Relaxed structures from a DFT study of these cases:
- P on Si's site with added H near the interface of HfSiO4 on Si(001)
- P on Si's site near the interface of HfSiO4 on Si(001)

They can include metastable forms and reference structures, such as a clean host or a free molecule. Learned potentials proposed many of the starting structures, and made any amorphous part.

A periodic cell (H4Hf19O88PSi122, charge -1), relaxed in r2SCAN:
234
Lattice="10.8885 0 0 0 10.8885 0 -1.2979 0.0441 32.6726" pbc="T T T"
O 9.24 1.414 0.131
O 1.198 3.927 0.056
O 3.582 6.802 0.061
Si 0.245 5.215 0.448
Si 4.819 5.762 0.429
Si 5.621 10.233 0.432
Si 8.101 2.487 0.627
Si 7.426 8.636 0.614
Si 10.346 0.333 0.679
Si 2.274 2.874 0.741
Si 2.544 7.915 0.716
Si 9.322 4.169 1.725
Si 6.474 1.225 1.756
Si 6.444 6.859 1.785
Si 3.837 9.517 1.841
Si 3.839 4.139 1.896
Si 9.184 9.555 1.871
Si 1.036 1.399 2.035
Si 1.097 6.716 2.052
Si 5.184 2.671 3.143
Si 7.879 5.474 3.08
Si 10.55 8.159 3.216
Si 2.46 10.87 3.221
Si 7.847 0.009 3.269
Si 10.573 2.831 3.282
Si 5.113 8.134 3.27
Si 2.497 5.415 3.377
Si 6.556 4.071 4.493
Si 3.8 1.368 4.569
Si 9.216 1.409 4.593
Si 9.181 6.802 4.558
Si 1.073 9.511 4.564
Si 6.489 9.513 4.608
Si 1.073 4.087 4.677
Si 3.813 6.812 4.693
Si 10.604 0.017 5.912
Si 7.87 2.753 5.949
Si 5.207 5.41 5.939
Si 2.435 2.691 5.974
Si 10.564 5.472 5.952
Si 2.413 8.181 5.985
Si 7.849 8.151 5.957
Si 5.138 10.891 5.951
Si 1.065 1.341 7.334
Si 6.512 1.368 7.291
Si 3.815 4.067 7.296
Si 9.232 4.098 7.332
Si 1.035 6.821 7.315
Si 6.521 6.78 7.344
Si 3.779 9.545 7.341
Si 9.234 9.537 7.269
Si 2.425 5.442 8.623
Si 7.88 10.891 8.638
Si -0.295 2.722 8.686
Si 5.164 2.71 8.662
Si 7.88 5.435 8.719
Si -0.319 8.187 8.659
Si 5.147 8.163 8.686
Si 2.418 10.888 8.716
Si 3.818 1.369 10.04
Si 9.211 1.353 10.035
Si 1.096 4.095 10.022
Si 3.752 6.791 10.015
Si 1.029 9.517 10.046
Si 6.539 9.538 10.03
Si 6.51 4.045 10.055
Si 9.23 6.838 10.052
Si 7.84 2.663 11.439
Si 2.489 2.761 11.383
Si 5.122 5.423 11.356
Si -0.27 5.474 11.367
Si 2.382 8.14 11.386
Si 7.874 8.19 11.437
Si -0.335 10.876 11.4
Si 5.185 10.895 11.398
Si 1.118 1.356 12.64
Si 9.235 4.107 12.666
Si 6.426 6.808 12.7
Si 3.818 9.47 12.671
Si 3.831 4.106 12.818
Si 1.055 6.798 12.813
Si 9.204 9.562 12.845
Si 6.5 1.299 12.883
Si -0.189 2.781 13.937
Si 7.821 5.425 14.019
P 5.219 8.27 14
Si 2.487 10.894 13.997
Si 5.165 2.74 14.231
Si 2.502 5.512 14.181
Si -0.311 8.175 14.174
Si 7.84 10.833 14.317
Si 9.343 1.472 15.281
Si 1.107 4.074 15.42
Si 9.046 6.849 15.408
Si 3.951 6.978 15.396
Si 1.173 9.581 15.415
Si 3.725 1.338 15.499
Si 6.598 4.102 15.569
Si -0.5 5.336 16.537
Si 7.167 9.955 16.452
Si -0.096 0.235 16.614
Si 5.641 5.953 16.648
Si 8.374 2.999 16.773
Si 2.835 8.59 16.787
Si 2.078 2.46 16.875
Si 7.332 7.625 16.898
Si 5.047 10.834 16.879
O 9.394 4.222 17.225
O 0.949 1.307 17.379
O 0.294 6.243 17.632
O 3.922 9.689 17.576
H 10.072 10.368 17.659
H 5.083 5.619 17.984
O 5.239 1.016 18.134
O 8.201 2.12 18.109
O 2.185 8.163 18.239
O 2.423 3.003 18.368
O 7.646 7.407 18.518
Hf 0.601 7.216 19.259
Si 4.74 1.069 19.647
O 3.119 0.679 19.694
O -0.324 0.501 19.832
O 9.913 8.587 19.756
Hf 3.229 9.435 19.818
Hf 8.826 1.771 19.944
Hf 1.509 2.128 19.952
O 9.852 5.918 20.021
O -0.126 3.287 20.14
O 4.167 7.764 20.161
O 1.28 9.274 20.226
O 7.513 0.42 20.298
O 5.074 2.48 20.329
O 4.319 5.08 20.274
O 1.932 6.292 20.308
Hf 8.262 7.294 20.357
O 5.2 10.565 20.438
O 8.323 3.685 20.47
Si -0.223 9.879 20.464
Si 9.724 4.423 20.727
Si 3.492 6.397 20.754
Si 4.2 3.663 21.044
O 2.659 3.217 21.1
O 7.591 9.002 21.252
Si 6.619 10.381 21.41
O 7.049 6.239 21.675
O 1.365 0.991 21.894
O 3.146 9.782 22.037
O -0.59 9.914 22.038
O 9.319 1.68 22.113
O 9.963 4.755 22.308
O 3.559 6.575 22.342
O 9.283 7.385 22.383
O 4.853 3.934 22.54
O 6.902 0.567 22.646
O 5.72 9.258 22.581
Si 2.649 0.317 22.695
O 3.82 1.373 22.922
Si 7.997 1.675 23.116
Si 9.647 6.05 23.241
Hf 7.319 8.023 23.173
Hf -0.194 0.412 23.289
Hf 6.54 5.065 23.324
Hf 4.099 8.219 23.29
O 7.286 3.104 23.367
O 5.712 6.981 23.881
O 2.053 8.009 24.023
O 8.239 5.889 24.074
O 1.84 10.914 24.09
Hf 4.579 2.688 24.198
O 0.027 6.186 24.213
O 8.882 1.001 24.349
O 7.82 9.142 24.663
Si 1.33 6.831 24.892
O -0.244 10.031 24.942
O 5.672 1.297 25.016
O 5.621 4.394 25.187
O 2.435 5.682 25.228
O 3.963 9.213 25.154
O 3.013 3.125 25.329
Hf 1.731 9.448 25.701
Hf 8.852 10.325 25.777
Si 2.525 4.396 26.207
O 0.957 7.697 26.21
Si 5.904 1.091 26.578
Si 4.522 9.26 26.677
O 7.442 0.681 26.919
O -1.058 1.184 26.948
O 1.065 4.273 26.933
O 5.645 8.151 27.053
O 5.064 10.717 27.081
Hf 5.708 4.415 27.21
O 1.211 10.639 27.209
O 5.611 2.485 27.307
O 8.981 9.182 27.397
O 3.581 4.61 27.453
O 3.16 9.096 27.522
O 7.627 4.702 27.736
Si 0.207 0.777 27.812
O 1.129 2.014 28.398
O 5.193 6.137 28.647
Si 5.801 7.645 28.611
Hf 8.408 1.091 28.672
Hf 0.599 4.09 28.778
O 9.57 3.2 28.893
Si 8.475 8.889 28.892
Si 8.645 4.59 28.987
O 7.386 7.675 28.982
O 3.536 0.842 29.058
O -0.926 5.605 29.055
O -0.587 0.292 29.176
O 7.841 10.261 29.465
Si 2.309 1.692 29.577
O 5.246 3.798 29.55
O 1.618 5.713 29.638
O 4.912 8.563 29.581
Hf 3.349 9.769 29.646
Hf 3.681 5.039 29.693
O 7.174 2.068 29.78
O -1.086 8.501 29.811
O 2.407 3.304 29.895
O 1.616 8.768 29.919
O 7.721 4.545 30.331
Si 6.547 3.391 30.428
Hf 0.174 7.009 30.393
O 1.573 0.667 30.607
Hf 0.196 10.094 30.732
O 3.975 5.38 31.584
O 3.845 10.25 31.552
O -0.953 6.089 31.715
H 6.552 8.274 31.918
O 6.11 3.179 31.961
O -1.048 10.78 32.035
O 0.397 8.415 32.05
H 1.682 2.216 32.323

A periodic cell (H4Hf19O88PSi122, charge +1), relaxed in r2SCAN:
234
Lattice="10.8885 0 0 0 10.8885 0 -1.2979 0.0441 32.6726" pbc="T T T"
O 9.271 1.438 0.14
O 1.242 3.94 0.062
O 3.625 6.825 0.075
Si 4.855 5.778 0.429
Si 5.655 10.25 0.444
Si 0.284 5.223 0.452
Si 8.129 2.51 0.627
Si 7.466 8.658 0.612
Si 10.374 0.356 0.691
Si 2.317 2.885 0.74
Si 2.576 7.93 0.718
Si 9.364 4.182 1.73
Si 6.514 1.241 1.764
Si 6.491 6.876 1.781
Si 3.881 4.152 1.897
Si 3.877 9.526 1.855
Si 9.221 9.572 1.878
Si 1.077 1.416 2.039
Si 1.139 6.725 2.058
Si 5.228 2.69 3.146
Si 7.928 5.495 3.08
Si 10.596 8.176 3.214
Si 2.505 10.889 3.224
Si 7.892 0.029 3.276
Si 10.619 2.847 3.287
Si 5.169 8.148 3.278
Si 2.545 5.429 3.381
Si 6.606 4.089 4.488
Si 3.848 1.386 4.571
Si 9.267 1.423 4.599
Si 9.233 6.819 4.559
Si 1.123 9.524 4.561
Si 6.545 9.534 4.62
Si 1.123 4.1 4.683
Si 3.872 6.819 4.695
Si -0.228 0.029 5.914
Si 7.921 2.775 5.945
Si 5.265 5.417 5.946
Si 5.191 0.029 5.956
Si 2.488 2.705 5.981
Si 10.62 5.492 5.954
Si 2.475 8.198 5.974
Si 7.913 8.169 5.964
Si 1.121 1.35 7.338
Si 6.566 1.4 7.296
Si 3.875 4.069 7.308
Si 9.284 4.116 7.326
Si 1.116 6.829 7.305
Si 6.577 6.799 7.341
Si 9.311 9.545 7.283
Si 3.835 9.562 7.335
Si 7.938 0.024 8.619
Si 2.498 5.454 8.628
Si 2.485 0.013 8.723
Si -0.239 2.742 8.673
Si 5.218 2.722 8.7
Si 7.939 5.461 8.714
Si -0.208 8.198 8.662
Si 5.195 8.177 8.679
Si 9.265 1.372 10.011
Si 1.163 4.102 10.008
Si 3.818 6.81 10.031
Si 9.336 6.841 10.021
Si 6.589 9.56 9.998
Si 3.864 1.365 10.083
Si 6.552 4.107 10.069
Si 1.14 9.52 10.077
Si 7.991 8.24 11.339
Si -0.25 0.016 11.36
Si 7.889 2.7 11.393
Si 2.538 2.79 11.406
Si -0.18 5.477 11.358
Si 5.175 5.489 11.42
Si 5.242 10.857 11.437
Si 2.483 8.119 11.466
Si 1.188 1.335 12.641
Si 9.34 4.069 12.618
Si 6.666 6.842 12.65
Si 6.516 1.378 12.828
Si 3.929 9.423 12.813
Si 9.287 9.588 12.772
Si 3.852 4.154 12.859
Si 1.106 6.788 12.855
Si -0.211 2.69 13.933
Si 7.965 5.398 13.958
Si 2.523 10.88 14.035
Si -0.301 8.19 14.137
Si 7.896 0.026 14.162
Si 5.175 2.765 14.225
P 5.46 8.087 14.19
Si 2.441 5.436 14.279
Si 9.257 1.515 15.326
Si 0.988 4.006 15.424
Si 9.097 6.858 15.394
Si 1.114 9.599 15.381
Si 3.671 1.425 15.51
Si 6.56 4.24 15.467
Si 6.589 9.58 15.625
Si 5.568 6.377 15.941
Si 3.302 6.398 16.302
Si -0.182 0.222 16.606
Si -0.509 5.361 16.593
Si 8.297 3.091 16.831
Si 7.348 7.652 16.836
Si 4.855 10.778 16.778
Si 1.976 2.446 16.899
Si 2.586 8.566 16.9
O 9.336 4.287 17.282
O 0.878 1.26 17.372
H 2.94 5.463 17.403
O 3.846 9.579 17.366
H 9.952 10.33 17.617
O 0.301 6.289 17.651
O 5.33 0.735 18.104
O 8.132 2.13 18.104
O 2.344 2.969 18.381
O 7.551 7.475 18.441
O 1.873 8.491 18.374
Hf 0.502 7.21 19.353
O 3.093 0.608 19.587
Si 4.733 0.974 19.589
O 9.818 8.6 19.767
O -0.358 0.443 19.86
Hf 8.79 1.734 19.968
Hf 1.473 2.103 20.002
O 9.76 5.899 19.985
O 4.08 7.769 19.967
Hf 3.069 9.441 20.045
O -0.16 3.269 20.129
O 5.022 2.441 20.179
O 4.308 5.057 20.192
O 1.924 6.265 20.247
O 7.453 0.403 20.296
Hf 8.161 7.288 20.346
O 8.278 3.655 20.449
O 5.137 10.549 20.507
O 1.156 9.143 20.558
Si -0.326 9.843 20.569
Si 9.673 4.401 20.709
Si 3.498 6.397 20.655
Si 4.21 3.636 20.972
O 2.666 3.187 21.082
O 7.522 8.986 21.244
Si 6.567 10.371 21.446
O 6.991 6.234 21.633
O 1.35 0.948 21.902
O 9.279 1.695 22.103
O 3.133 9.786 22.122
O -0.779 9.953 22.111
O 3.611 6.642 22.23
O 9.939 4.75 22.276
O 9.25 7.368 22.304
O 4.876 3.9 22.462
O 5.695 9.249 22.623
O 6.879 0.569 22.657
Si 2.626 0.331 22.768
O 3.802 1.382 22.92
Si 7.975 1.677 23.128
Si 9.632 6.056 23.198
Hf 7.316 8.014 23.193
Hf -0.232 0.416 23.349
Hf 6.515 5.047 23.321
O 7.276 3.111 23.375
Hf 4.111 8.185 23.362
O 5.708 6.964 23.905
O 8.217 5.919 24.024
O 2.062 8 24.027
O 1.809 0.055 24.148
Hf 4.571 2.701 24.194
O 0.008 6.22 24.162
O 8.867 1.012 24.358
O 7.816 9.146 24.654
Si 1.313 6.827 24.88
O 5.653 1.309 25.015
O -0.27 10.028 24.965
O 5.6 4.405 25.155
O 2.409 5.665 25.193
O 3.945 9.227 25.182
O 3.007 3.125 25.319
Hf 1.725 9.435 25.751
Hf 8.829 10.322 25.812
Si 2.513 4.396 26.2
O 0.939 7.679 26.206
Si 5.888 1.109 26.581
Si 4.511 9.282 26.706
O 7.423 0.687 26.922
O 1.056 4.278 26.926
O 9.814 1.173 26.951
O 5.642 8.18 27.07
O 5.038 10.746 27.09
Hf 5.7 4.441 27.211
O 1.172 10.615 27.243
O 5.611 2.513 27.294
O 3.576 4.627 27.434
O 8.96 9.169 27.408
O 3.142 9.106 27.535
O 7.617 4.731 27.728
Si 0.187 0.781 27.829
O 1.123 2.018 28.389
O 5.176 6.152 28.64
Si 5.79 7.659 28.627
Hf 8.388 1.105 28.685
Hf 0.591 4.1 28.775
O 9.558 3.217 28.877
Si 8.461 8.893 28.913
Si 8.64 4.613 28.978
O 7.373 7.68 29.006
O 3.541 0.853 29.055
O -0.927 5.621 29.052
O -0.609 0.32 29.198
O 5.246 3.817 29.543
O 7.826 10.271 29.469
Si 2.309 1.7 29.566
O 1.615 5.721 29.635
O 4.896 8.576 29.593
Hf 3.672 5.051 29.695
Hf 3.341 9.791 29.677
O 7.161 2.084 29.791
O -1.093 8.515 29.824
O 2.401 3.313 29.884
O 1.612 8.771 29.927
O 7.718 4.566 30.323
Si 6.544 3.416 30.431
Hf 0.178 7.021 30.39
O 1.582 0.661 30.592
Hf 0.193 10.1 30.735
O 3.991 5.388 31.583
O 3.857 10.273 31.573
O -0.934 6.097 31.723
H 6.598 8.301 31.916
O 6.126 3.208 31.971
O 0.417 8.426 32.062
O -1.025 10.792 32.053
H 1.725 2.221 32.326

A periodic cell (H4Hf19O88PSi122, charge -1), relaxed in r2SCAN:
234
Lattice="10.8885 0 0 0 10.8885 0 -1.2979 0.0441 32.6726" pbc="T T T"
O 9.271 1.442 0.138
O 1.233 3.949 0.063
O 3.615 6.829 0.066
Si 4.849 5.783 0.424
Si 5.647 10.256 0.434
Si 0.274 5.232 0.455
Si 8.128 2.513 0.631
Si 7.458 8.664 0.616
Si 10.371 0.358 0.691
Si 2.309 2.896 0.746
Si 2.57 7.935 0.717
Si 9.354 4.19 1.733
Si 6.505 1.248 1.761
Si 6.479 6.883 1.783
Si 3.867 9.54 1.846
Si 3.874 4.162 1.899
Si 9.213 9.58 1.882
Si 1.07 1.423 2.041
Si 1.129 6.736 2.057
Si 5.221 2.698 3.15
Si 7.916 5.503 3.086
Si 2.497 0.008 3.228
Si 10.586 8.184 3.222
Si 7.881 0.037 3.279
Si 10.61 2.856 3.29
Si 5.155 8.163 3.274
Si 2.536 5.441 3.382
Si 6.594 4.098 4.498
Si 3.837 1.396 4.578
Si 9.254 1.433 4.603
Si 9.22 6.828 4.567
Si 1.114 9.534 4.57
Si 6.53 9.544 4.624
Si 1.111 4.113 4.685
Si 3.857 6.839 4.693
Si 10.648 0.042 5.92
Si 5.251 5.441 5.945
Si 5.177 0.037 5.967
Si 2.475 2.722 5.985
Si 7.91 2.782 5.956
Si 10.607 5.5 5.964
Si 2.459 8.206 5.988
Si 7.898 8.181 5.97
Si 1.108 1.365 7.342
Si 6.549 1.411 7.308
Si 3.854 4.107 7.303
Si 9.273 4.123 7.34
Si 1.09 6.844 7.323
Si 3.822 9.568 7.349
Si 9.294 9.559 7.288
Si 6.567 6.809 7.353
Si 7.922 0.03 8.636
Si 2.473 5.471 8.646
Si 2.467 0.028 8.724
Si -0.25 2.749 8.692
Si 5.202 2.769 8.68
Si 7.931 5.469 8.73
Si -0.244 8.21 8.68
Si 5.185 8.181 8.696
Si 3.854 1.416 10.042
Si 9.249 1.379 10.031
Si 1.142 4.115 10.037
Si 6.584 9.559 10.021
Si 6.538 4.12 10.084
Si 3.799 6.819 10.051
Si 9.308 6.849 10.06
Si 1.115 9.533 10.078
Si 5.23 0.048 11.369
Si 7.878 2.715 11.417
Si 2.53 2.792 11.412
Si -0.193 5.495 11.4
Si 5.157 5.489 11.438
Si 7.932 8.201 11.408
Si -0.281 10.898 11.381
Si 2.474 8.167 11.461
Si 1.141 1.367 12.643
Si 9.266 4.128 12.662
Si 3.939 9.544 12.724
Si 6.521 1.36 12.842
Si 6.506 6.904 12.755
Si 9.27 9.554 12.8
Si 3.848 4.14 12.871
Si 1.152 6.79 12.869
Si -0.243 2.723 13.934
Si 7.848 5.431 14.02
Si 2.496 10.895 14.003
P 5.137 8.183 14.114
Si 5.175 2.728 14.247
Si -0.282 8.167 14.159
Si 7.854 10.839 14.2
Si 2.532 5.478 14.307
Si 9.331 1.392 15.305
Si 1.045 4.023 15.392
Si 9.091 6.831 15.414
Si 1.231 9.51 15.395
Si 3.67 1.368 15.522
Si 6.623 4.084 15.55
Si 6.461 9.439 15.572
Si 3.339 6.153 16.451
Si -0.075 0.141 16.591
Si -0.51 5.296 16.559
Si 8.366 2.95 16.767
Si 5.637 5.813 16.788
Si 7.292 7.531 16.832
Si 4.857 10.718 16.815
Si 1.995 2.452 16.875
Si 2.75 8.384 16.864
O 9.372 4.179 17.234
O 0.907 1.251 17.381
O 3.862 9.553 17.557
H 10.042 10.273 17.609
O 0.222 6.226 17.675
O 5.347 0.751 18.097
O 8.178 2.054 18.096
H 5.778 5.384 18.211
O 1.922 8.384 18.323
O 2.345 2.977 18.371
O 7.604 7.617 18.455
Hf 0.524 7.193 19.303
O 3.114 0.635 19.597
Si 4.751 0.983 19.58
O -0.342 0.457 19.85
O 9.862 8.587 19.783
Hf 8.805 1.739 19.944
Hf 1.47 2.092 19.945
Hf 3.105 9.42 19.855
O 9.741 5.898 19.997
O 4.084 7.739 20.035
O -0.165 3.267 20.129
O 5.043 2.444 20.187
O 4.278 5.048 20.224
O 7.483 0.402 20.305
O 1.887 6.253 20.301
Hf 8.189 7.317 20.313
O 8.274 3.644 20.46
O 1.216 9.207 20.462
Si -0.277 9.853 20.538
O 5.166 10.55 20.483
Si 9.668 4.4 20.706
Si 3.461 6.376 20.691
Si 4.193 3.616 20.968
O 2.659 3.151 21.077
O 7.55 8.996 21.257
Si 6.583 10.376 21.432
O 7.001 6.242 21.631
O 1.349 0.948 21.895
O 9.3 1.69 22.12
O 3.15 9.769 22.068
O -0.718 9.937 22.091
O 9.935 4.743 22.28
O 3.587 6.594 22.275
O 9.253 7.373 22.335
O 4.868 3.883 22.461
O 5.707 9.252 22.612
Si 2.634 0.297 22.716
O 6.882 0.571 22.655
O 3.803 1.357 22.924
Si 7.979 1.678 23.122
Si 9.623 6.045 23.202
Hf 7.312 8.011 23.174
Hf -0.218 0.421 23.313
Hf 6.507 5.064 23.279
Hf 4.088 8.203 23.298
O 7.266 3.106 23.372
O 5.701 6.964 23.878
O 8.21 5.893 24.029
O 2.039 7.998 24.011
O 1.823 10.909 24.11
Hf 4.584 2.682 24.165
O 0.001 6.192 24.179
O 8.861 1.005 24.36
O 7.817 9.125 24.663
Si 1.306 6.821 24.871
O 5.673 1.306 25.012
O -0.262 10.032 24.958
O 5.603 4.401 25.157
O 2.411 5.668 25.197
O 3.939 9.201 25.164
O 3.022 3.123 25.306
Hf 1.714 9.436 25.71
Hf 8.831 10.319 25.784
Si 2.526 4.39 26.186
O 0.938 7.679 26.197
Si 5.893 1.1 26.575
Si 4.508 9.268 26.683
O 7.424 0.671 26.928
O 1.07 4.264 26.922
O -1.07 1.179 26.952
O 5.647 8.177 27.06
O 5.031 10.737 27.068
Hf 5.706 4.428 27.18
O 1.196 10.627 27.218
O 5.617 2.5 27.301
O 3.584 4.617 27.429
O 8.974 9.181 27.405
O 3.152 9.094 27.534
O 7.625 4.719 27.718
Si 0.197 0.774 27.815
O 1.123 2.013 28.394
O 5.189 6.144 28.63
Si 5.798 7.652 28.612
Hf 8.398 1.093 28.674
Hf 0.599 4.096 28.767
O 9.567 3.213 28.876
Si 8.47 8.893 28.902
Si 8.644 4.606 28.969
O -0.923 5.617 29.045
O 7.383 7.678 28.99
O 3.535 0.846 29.057
O -0.597 0.301 29.184
O 7.834 10.265 29.472
Si 2.306 1.696 29.571
O 5.245 3.805 29.553
O 1.619 5.718 29.629
O 4.908 8.563 29.588
Hf 3.684 5.045 29.685
Hf 3.35 9.775 29.656
O 7.176 2.079 29.786
O -1.088 8.508 29.82
O 2.406 3.31 29.881
O 1.617 8.774 29.921
O 7.722 4.563 30.313
Si 6.551 3.408 30.427
Hf 0.181 7.018 30.389
O 1.574 0.672 30.606
Hf 0.197 10.101 30.737
O 3.986 5.397 31.574
O 3.86 10.267 31.556
O -0.937 6.098 31.717
H 6.592 8.307 31.92
O 6.134 3.205 31.967
O -1.032 10.794 32.046
O 0.413 8.426 32.055
H 1.717 2.238 32.327

A periodic cell (H4Hf19O88PSi122, net moment 1 μB), relaxed in r2SCAN:
234
Lattice="10.8885 0 0 0 10.8885 0 -1.2979 0.0441 32.6726" pbc="T T T"
O 9.249 1.428 0.148
O 1.206 3.936 0.076
O 3.593 6.814 0.077
Si 4.827 5.771 0.438
Si 0.253 5.224 0.461
Si 5.627 10.243 0.451
Si 8.107 2.501 0.635
Si 7.434 8.649 0.632
Si 10.354 0.345 0.693
Si 2.551 7.925 0.728
Si 2.282 2.883 0.757
Si 9.328 4.182 1.739
Si 6.481 1.24 1.769
Si 6.45 6.872 1.802
Si 3.847 4.151 1.91
Si 3.843 9.528 1.862
Si 9.191 9.57 1.889
Si 1.043 1.411 2.053
Si 1.104 6.728 2.065
Si 7.887 5.488 3.099
Si 5.192 2.685 3.159
Si 10.558 8.173 3.231
Si 2.467 10.884 3.241
Si 7.856 0.027 3.286
Si 10.579 2.845 3.299
Si 5.124 8.149 3.293
Si 2.505 5.429 3.391
Si 6.561 4.086 4.511
Si 3.807 1.386 4.588
Si 9.222 1.424 4.614
Si 9.19 6.818 4.577
Si 1.079 9.524 4.582
Si 6.501 9.535 4.632
Si 1.08 4.103 4.695
Si 3.818 6.825 4.71
Si 10.61 0.031 5.932
Si 5.146 0.026 5.973
Si 2.443 2.71 5.995
Si 7.874 2.768 5.969
Si 5.213 5.425 5.958
Si 10.575 5.49 5.973
Si 2.419 8.195 6.002
Si 7.864 8.17 5.979
Si 1.072 1.357 7.35
Si 6.515 1.394 7.323
Si 3.819 4.089 7.323
Si 9.236 4.115 7.347
Si 1.048 6.836 7.343
Si 9.25 9.552 7.303
Si 6.526 6.8 7.358
Si 3.787 9.56 7.354
Si 2.431 0.015 8.727
Si 7.88 0.017 8.66
Si -0.289 2.74 8.695
Si 5.168 2.745 8.699
Si 2.436 5.463 8.658
Si 7.886 5.46 8.73
Si -0.296 8.203 8.697
Si 5.148 8.178 8.702
Si 9.213 1.374 10.041
Si 1.097 4.11 10.038
Si 6.536 9.546 10.049
Si 3.816 1.386 10.059
Si 6.51 4.105 10.088
Si 3.766 6.817 10.056
Si 9.235 6.849 10.069
Si 1.072 9.532 10.081
Si 5.184 0.024 11.408
Si 7.849 2.707 11.43
Si 2.484 2.775 11.396
Si -0.267 5.483 11.38
Si 5.132 5.479 11.424
Si 7.876 8.197 11.443
Si -0.316 10.901 11.386
Si 2.421 8.159 11.451
Si 1.099 1.379 12.648
Si 9.243 4.115 12.68
Si 6.482 1.361 12.85
Si 3.824 4.118 12.827
Si 1.052 6.805 12.827
Si 6.51 6.813 12.793
Si 3.805 9.569 12.758
Si 9.233 9.564 12.804
Si -0.228 2.761 13.921
Si 2.426 0.045 14.024
Si 7.853 5.394 14.054
P 5.163 8.265 14.113
Si 5.146 2.749 14.239
Si 2.468 5.487 14.177
Si -0.33 8.178 14.168
Si 7.845 10.868 14.193
Si 9.306 1.46 15.293
Si 1.057 4.049 15.416
Si 9.082 6.823 15.431
Si 1.127 9.578 15.412
Si 3.648 1.399 15.503
Si 3.872 6.918 15.495
Si 6.601 4.068 15.577
Si 6.502 9.483 15.659
Si -0.146 0.214 16.607
Si -0.502 5.303 16.572
Si 5.616 5.885 16.663
Si 8.354 2.973 16.792
Si 2.731 8.557 16.797
Si 4.872 10.801 16.799
Si 2.003 2.46 16.881
Si 7.317 7.526 16.868
O 9.366 4.201 17.246
O 0.885 1.294 17.373
O 3.839 9.655 17.521
H 9.961 10.353 17.621
O 0.32 6.181 17.662
H 5.137 5.57 18.032
O 5.37 0.806 18.088
O 8.191 2.05 18.098
O 2.102 8.167 18.256
O 2.38 2.992 18.363
O 7.606 7.562 18.485
Hf 0.587 7.168 19.296
O 3.155 0.645 19.599
Si 4.789 0.998 19.584
O -0.319 0.457 19.826
O 9.911 8.564 19.756
Hf 8.834 1.728 19.949
Hf 3.205 9.415 19.877
Hf 1.515 2.098 19.965
O 9.805 5.891 19.992
O -0.117 3.265 20.135
O 4.158 7.73 20.088
O 5.094 2.447 20.208
O 4.332 5.045 20.24
O 7.505 0.392 20.294
O 1.942 6.255 20.322
Hf 8.235 7.295 20.349
O 1.272 9.226 20.294
O 8.321 3.642 20.445
Si -0.23 9.846 20.487
O 5.201 10.536 20.457
Si 9.713 4.394 20.709
Si 3.515 6.368 20.73
Si 4.244 3.615 20.993
O 2.704 3.163 21.081
O 7.598 8.992 21.264
Si 6.619 10.365 21.433
O 7.043 6.228 21.643
O 1.387 0.948 21.874
O 3.165 9.757 22.036
O 9.335 1.656 22.098
O -0.612 9.897 22.054
O 9.963 4.737 22.283
O 3.623 6.567 22.311
O 9.292 7.364 22.335
O 4.906 3.874 22.486
O 6.912 0.571 22.646
O 5.734 9.247 22.597
Si 2.666 0.293 22.701
O 3.837 1.347 22.91
Si 8.022 1.668 23.115
Si 9.661 6.039 23.21
Hf 7.346 8.005 23.186
Hf -0.181 0.389 23.303
Hf 6.552 5.039 23.316
Hf 4.13 8.191 23.318
O 7.343 3.112 23.361
O 5.737 6.966 23.893
O 8.248 5.901 24.041
O 2.083 7.991 24.013
O 1.852 10.896 24.089
Hf 4.573 2.679 24.189
O 0.04 6.189 24.176
O 8.907 0.992 24.344
O 7.844 9.14 24.654
Si 1.344 6.817 24.875
O -0.232 10.018 24.946
O 5.68 1.307 25.01
O 5.623 4.382 25.158
O 2.439 5.659 25.206
O 3.976 9.206 25.163
O 3.012 3.11 25.322
Hf 1.749 9.431 25.717
Hf 8.867 10.319 25.792
Si 2.529 4.385 26.203
O 0.969 7.678 26.195
Si 5.913 1.097 26.574
Si 4.532 9.266 26.69
O 7.449 0.677 26.913
O -1.051 1.174 26.947
O 1.071 4.272 26.932
O 5.659 8.164 27.064
O 5.061 10.731 27.077
Hf 5.713 4.421 27.204
O 1.211 10.632 27.206
O 5.629 2.493 27.301
O 3.591 4.607 27.44
O 8.986 9.168 27.4
O 3.164 9.097 27.524
O 7.629 4.714 27.733
Si 0.214 0.774 27.816
O 1.136 2.012 28.397
O 5.191 6.14 28.642
Si 5.806 7.647 28.621
Hf 8.412 1.094 28.674
Hf 0.604 4.093 28.779
O 9.573 3.204 28.883
Si 8.48 8.886 28.901
Si 8.65 4.596 28.984
O 7.391 7.674 28.994
O 3.54 0.84 29.066
O -0.919 5.607 29.059
O -0.583 0.295 29.18
O 5.254 3.803 29.547
O 7.846 10.262 29.461
Si 2.313 1.693 29.581
O 1.624 5.715 29.64
O 4.914 8.563 29.589
Hf 3.686 5.042 29.701
Hf 3.355 9.772 29.669
O 7.178 2.069 29.782
O -1.081 8.504 29.82
O 2.413 3.307 29.893
O 1.62 8.774 29.928
O 7.727 4.547 30.327
Si 6.553 3.395 30.429
Hf 0.181 7.013 30.402
O 1.576 0.672 30.614
Hf 0.198 10.1 30.743
O 3.978 5.386 31.591
O 3.849 10.255 31.571
O -0.944 6.095 31.726
H 6.561 8.287 31.937
O 6.12 3.187 31.965
O -1.042 10.789 32.049
O 0.407 8.424 32.062
H 1.69 2.223 32.339
